DFT results

GeSi5P4N4 [Pm, no. 6]
functional: DFT-PBE
density: 2.982 g/cm³
mean distance to the nearest neighbour: 1.904 Å
lattice constant a: 8.629 Å
lattice constant b: 3.312 Å
lattice constant c: 8.705 Å
β of the conventional cell: 118.4 °

In5GaPSb2As3 [Cm, no. 8]
functional: DFT-PBE
density: 5.245 g/cm³
mean distance to the nearest neighbour: 2.627 Å
lattice constant a: 14.62 Å
lattice constant b: 4.399 Å
lattice constant c: 12.46 Å
β of the conventional cell: 115.4 °

L12 Ni3Pd
functional: DFT-PBEsol
density: 10.16 g/cm³
mean distance to the nearest neighbour: 2.536 Å
lattice constant a: 3.587 Å
mean distance from Ni to its 12 nearest neighbours: 2.536 Å
mean distance from Pd to its 12 nearest neighbours: 2.536 Å

PbCd5S5Te [Cm, no. 8]
functional: DFT-PBEsol
density: 5.389 g/cm³
mean distance to the nearest neighbour: 2.563 Å
lattice constant a: 14.46 Å
lattice constant b: 4.257 Å
lattice constant c: 12.16 Å
β of the conventional cell: 119.4 °